Calculated properties

At the rev-vdW-DF2//r2SCAN+rVV10 level, the reaction Mo(cht)(CO)3 → Mo(cht)(CO)2* + CO* (Mo(cht)(CO)3 = tricarbonyl(cycloheptatriene)molybdenum) at a full inhibitor layer of trimethoxy(propyl)silane (bound by Si(nPr)(OMe)3 → SiC5H13O2* + CH3O*; 1.7 per nm²) on bare TiN(100) surface (1.78 nm² cell) (remark: not checked against measurements) shows an adsorbed-product state energy with respect to the isolated reactants of 0.29 eV.

At the transition-state theory on optB88-vdW//r2SCAN+rVV10 level, the reaction SiH3Cl → SiH3* + Cl* on amorphous HfO2 with 6.7×10¹⁴ OH/cm² (1.19 nm² cell, gas at 10 Pa) (remark: r2SCAN+rVV10 missed its lab check on sticking probabilities; a lower path may exist; an adduct forms first, over the path's highest saddle; one patch of a glass that a learned potential made; other bonds change too; the product can fall back, so it assumes a further step that takes 1 s) shows a log10(net TOF / s⁻¹) at 150 °C, without competing reactions of 2.7, a log10(net TOF / s⁻¹) at 250 °C, without competing reactions of -0.2, a log10(net TOF / s⁻¹) at 350 °C, without competing reactions of -2.2 and a log10(net TOF / s⁻¹) at 450 °C, without competing reactions of -3.6.

According to r2SCAN+rVV10, the reaction O-H* + Ru(EtCp)2 → O-Ru(EtCp)* + EtCpH (Ru(EtCp)2 = bis(ethylcyclopentadienyl)ruthenium) on Si0.5Ge0.5(100) whose mixed Si-Ge dimers bear OH on Si and H on Ge, on alternating sides of the row (1.22 nm² cell) (remark: one random arrangement of the alloy) has a H–C separation at the saddle point for the bond that forms of 1.14 Å, a Ru–O separation at the saddle point for the bond that forms of 2.85 Å, a dTS(O–H) of the bond cleaved in the reaction of 1.75 Å, a Ru-C interatomic distance at the TS geometry (min. of 5 bonds broken in the reaction) of 2.19 Å, a longest ruthenium–carbon distance in the transition state among the 5 such bonds broken in the reaction of 2.42 Å and a lower bound on ν_imag of the transition state of 266 cm^-1.

According to transition-state theory on rev-vdW-DF2//r2SCAN+rVV10, the reaction MoO2Br2 → MoO2Br* + Br* at a full inhibitor layer of butanethiol (bound by BuSH → C4H9S* + ½ H2; 5.9 per nm²) on Mo(110) (clean surface) (1.54 nm² cell, gas at 10 Pa) (remark: not checked against measurements; from a constrained structure, not a true saddle; the adsorbed precursor is ionized, so this holds only at about one per cell; the inhibitors move aside, over an unknown barrier; the top may be a constrained point on the way into the layer; with estimated vibrations) has a kB T² d ln k/dT for the reaction from the adsorbed state at 400 °C of 2.18 eV and a log10(k/s⁻¹) from the adsorbed state at 400 °C of -4.1.

According to optB88-vdW//r2SCAN+rVV10, the reaction [C6H5N]H* + Hf(NMe2)4 → [C6H5N]Hf(NMe2)3* + HNMe2 (Hf(NMe2)4 = tetrakis(dimethylamido)hafnium) at a full inhibitor layer of aniline (bound by aniline → C6H6N* + ½ H2; 2.7 per nm²), less one molecule per cell, on W(110) (clean surface) (1.48 nm² cell) (remark: not checked against measurements; its electronic state is in doubt) has an energy of the transition state with respect to the separated reactants of -0.54 eV and an activation barrier from the adsorbed state of 0.63 eV.

According to transition-state theory on rev-vdW-DF2//r2SCAN+rVV10, the reaction [C6H5N]H* + Ru(EtCp)2 → [C6H5N]Ru(EtCp)* + EtCpH (Ru(EtCp)2 = bis(ethylcyclopentadienyl)ruthenium) at a full inhibitor layer of aniline (bound by aniline → C6H6N* + H*; 1.4 per nm²) on dried a-SiO2 with strained, exposed Si sites and 1.4 free OH/nm² (1.45 nm² cell, gas at 10 Pa) (remark: not checked against measurements; one patch of a glass that a learned potential made; the slab has a lower form; with estimated vibrations) has a kB T² d ln k/dT for the reaction from the adsorbed state at 250 °C of 2.80 eV, a log10(k/s⁻¹) from the adsorbed state at 250 °C of -15.9, a log10 kr (reverse reaction, kr in s⁻¹) at 250 °C of 3.5, an EA (Arrhenius) for volatile product desorption at 250 °C of 0.78 eV, a log10(k_des/s⁻¹) of the gaseous product at 250 °C of 13.0 and a log10 γ (γ = reaction probability per collision) at 250 °C of -27.0.

According to transition-state theory on ωB97M-V//r2SCAN+rVV10, H2 adsorbed on hydroxylated monoclinic ZrO2(-111), with 4.5 bridging OH per nm², carrying the product of O-H* + MoCp2H2 → O-MoH2(C5H5)* + CpH (1.33 nm² cell, gas at 10 Pa) (remark: not checked against measurements) has a common logarithm of the fraction of sites occupied by the intact molecule at equilibrium at 250 °C, disregarding reactions of -7.6.

According to HSE06-D3(BJ)//r2SCAN+rVV10, the reaction Si-H* + Ru(EtCp)2 → Si-Ru(EtCp)* + EtCpH (Ru(EtCp)2 = bis(ethylcyclopentadienyl)ruthenium) at a full inhibitor layer of butanethiol (bound by BuSH + NH2* → C4H9S* + NH3; 3.4 per nm²), less one molecule per cell, on Si(100)-(2×1) with one Si–NH2 and one Si–H per dimer and all Si–NH2 sites along the same edge of the row (1.18 nm² cell) (remark: not checked against measurements; a spectator ligand has slipped on or left its metal; an unconfirmed saddle) has an energy of the transition state with respect to the separated reactants of 1.36 eV.

At the rev-vdW-DF2//r2SCAN+rVV10 level, the reaction [C12H28NSi]* + HfCl4 → Cl* + [C12H28NSi]HfCl3* at a full inhibitor layer of (dimethylamino)dimethyl(octyl)silane (bound by SiMe2(nOct)(NMe2) → SiC12H28N* + ½ H2; 1.9 per nm²) on Ru(0001) (clean surface) (1.57 nm² cell) (remark: not checked against measurements; an unconfirmed saddle) shows an energy of the transition state with respect to the separated reactants of 0.61 eV and an activation barrier from the adsorbed state of 1.11 eV.

According to r2SCAN+rVV10, MoF6 adsorbed on θ-TaN(0001) terminated by a full layer of NH at the next N sites (0.89 nm² cell) (remark: not checked against measurements; includes a rearrangement of the surface) has a non-dissociative adsorption energy (negative if bound) of -1.89 eV.

According to transition-state theory on rev-vdW-DF2//r2SCAN+rVV10, the reaction Hf(NMe2)4 → Hf(NMe2)3* + NMe2* (Hf(NMe2)4 = tetrakis(dimethylamido)hafnium) at a full inhibitor layer of aniline (bound by aniline + OH* → C6H6N* + H2O; 4.9 per nm²) on hydroxylated wurtzite ZnO(0001), with 5.6 bridging OH per nm² (1.44 nm² cell, gas at 10 Pa) (remark: not checked against measurements; from a constrained structure, not a true saddle; the final products' energy is unknown; the polar slab has an unscreened field; with estimated vibrations) has a log10(net TOF / s⁻¹) at 150 °C, without competing reactions of -99.2, a log10(net TOF / s⁻¹) at 250 °C, without competing reactions of -81.7 and a log10(net TOF / s⁻¹) at 350 °C, without competing reactions of -69.8.

According to r2SCAN+rVV10, Co(CO)3(NO) adsorbed on a full inhibitor layer of butanethiol (bound by BuSH → C4H9S* + ½ H2; 6.1 per nm²) on bare Cu(111) (1.48 nm² cell) has a nearest-neighbor distance from the molecule's O to inhibitor H of 2.78 Å, a vertical distance of the precursor's Co above the undisturbed layer's highest heavy atom of 3.8 Å and a Bader charge of the adsorbate of -0.11 e.

According to transition-state theory on r2SCAN+rVV10, the reaction O-H* + Ru(EtCp)(dmpd) → O-Ru(EtCp)* + Hdmpd (Ru(EtCp)(dmpd) = (2,4-dimethylpentadienyl)(ethylcyclopentadienyl)ruthenium) on amorphous Ta2O5 with 4.7×10¹⁴ OH/cm² (1.27 nm² cell, gas at 10 Pa) (remark: this method missed its lab check on sticking probabilities; a lower path may exist; one patch of a glass that a learned potential made; the product can fall back, so it assumes a further step that takes 1 s; the saddle may be that of another motion; the slab has a lower form) has a log10(net TOF / s⁻¹) at 250 °C, without competing reactions of -4.1, a log10(net TOF / s⁻¹) at 350 °C, without competing reactions of -2.6 and a log10(net TOF / s⁻¹) at 450 °C, without competing reactions of -1.5.

According to transition-state theory on rev-vdW-DF2//r2SCAN+rVV10, the reaction O-H* + Mo(C6H6)2 → O-Mo(C6H6)(C6H6·H)* on wurtzite CoO(0001) with 5.7 bridging OH per nm² (a model of cobalt's native oxide) (1.40 nm² cell, gas at 10 Pa) (remark: this method missed its lab check on sticking probabilities; a lower path may exist; this method nearly closes the oxide's gap; with estimated vibrations) has a log10(k/s⁻¹) from the adsorbed state at 250 °C of -1.5.

At the transition-state theory on optB88-vdW//r2SCAN+rVV10 level, the reaction Ru(EtCp)2 → C14H17Ru* + H* (by C-H scission; Ru(EtCp)2 = bis(ethylcyclopentadienyl)ruthenium) at a full inhibitor layer of pyridine (bound by pyridine → C5H4N* + H*; 2.0 per nm²), less one molecule per cell, on amorphous MoO3, OH coverage 4.1 nm⁻² (native MoOx model) (1.46 nm² cell, gas at 10 Pa) (remark: not checked against measurements; an unconfirmed saddle; its electronic state is in doubt; one patch of a glass that a learned potential made; with estimated vibrations) shows a log10(k/s⁻¹) from the adsorbed state at 250 °C of -8.7.

At the HSE06-D3(BJ)//r2SCAN+rVV10 level, H2 adsorbed on β-Si3N4(0001) with 6.0 OH and 6.0 NH per nm², carrying the product of O-H* + Mo(PhEt)2 → O-Mo(PhEt)(PhEt·H)* (1.50 nm² cell) (remark: not checked against measurements; the reference surface relaxed to a lower form; the slab has a lower form) shows a non-dissociative adsorption energy (negative if bound) of -0.09 eV.